Computed values

| compound | symmetry | functional | remark | energy of formation [eV per atom] |
|---|---|---|---|---|
| Ba-Pt-Ni-Al compound BaPtNiAl5 | Imm2, no. 44 | DFT (LDA) | doubtful: it includes the strain energy of another functional's geometry | -0.7 |